Computed values

According to DFT-r2SCAN, rhombohedral Y3Fe2CoNi6 (R-3m) has a mass density of 7.50 g/cm3.
According to DFT-r2SCAN, cubic TiSnF6 (Fm-3m) has an electron effective mass m* of 23.00 m_e.
According to DFT-HSE06, TlCuZrTeS2 (Cmcm) has a calculated E_gap of 0.09 eV.
According to r2SCAN+U shifted to the HSE06 gap, Ba2Ti5O9 (Pmm2) has a refractive index n_a at 589 nm of 2.15, a refractive index n_b at 589 nm of 1.55 and a refractive index along the c axis at 589 nm of 2.42.
At the r2SCAN shifted to the HSE06 gap level, cubic Sr2BiAlO6 (Fm-3m) shows a direct absorption coefficient at 589 nm of 0.00 per μm and a η_max of an ideal 0.5 μm thick solar cell (direct transitions only) of 5.9 %.
According to DFT-HSE06, C10H7F2N3O (P-1) has a calculated E_gap of 4.23 eV.
According to r2SCAN+rVV10, monoclinic CsLiPuCl4 (P2_1/m) has a calculated minimum vertical gap between the valence and conduction bands of 0.49 eV and a calculated E_g (with SOC) of 0.39 eV.
At the DFT-r2SCAN level, monoclinic Sr3Pd2O6 (C2/c) shows a ΔE_f of -2.02 eV per atom.
At the DFT-r2SCAN level, orthorhombic TaRuSi (Ima2) shows a ΔE_f of -0.68 eV per atom.
At the r2SCAN+rVV10 level, monoclinic Hg2AsCl2 (C2/m) shows a band gap pressure coefficient of 19.1 meV/GPa, a calculated band gap volume deformation potential of -0.83 eV, a calculated direct band gap deformation potential ∂E_g,dir/∂ln V of -1.32 eV and a K of 43.7 GPa.
At the r2SCAN+rVV10 level, rhombohedral Ca4LaY3Se8 (R-3m) shows a bulk modulus of 67 GPa.
At the DFT-r2SCAN level, hexagonal BaAg2In9 (P6/mmm) shows an electronic density of states at the Fermi level N(E_F) of 0.48 per eV per atom.
At the DFT-HSE06 level, monoclinic Ba2YV3O11 (P2_1/c) shows a calculated minimum vertical gap between the valence and conduction bands of 5.07 eV and a calculated E_g (with SOC) of 5.07 eV.
At the DFT-HSE06 level, triclinic TlCdCo2Br8 (P-1) shows a largest sphere-integrated Co moment magnitude of 2.64 Bohr magnetons and a largest sphere-integrated Br moment magnitude of 0.29 Bohr magnetons.
According to DFT-r2SCAN, Sc2TiO5 (Pnma) has an energy offset between the first and second valence bands of 0.00 eV.
At the r2SCAN+rVV10 level, monoclinic Lu2NBr3 (C2/m) shows a Lu 5d electron count per atom (filled states) of 1.5, a centroid of the occupied Lu 5d PDOS (E_VBM = 0) of -2.39 eV, a Lu 4f electron count per atom (filled states) of 14, a centroid of the occupied Lu 4f PDOS (E_VBM = 0) of -3.36 eV, a N 2p electron count per atom (filled states) of 4.2 and a centroid of the occupied N 2p PDOS (E_VBM = 0) of -1.33 eV.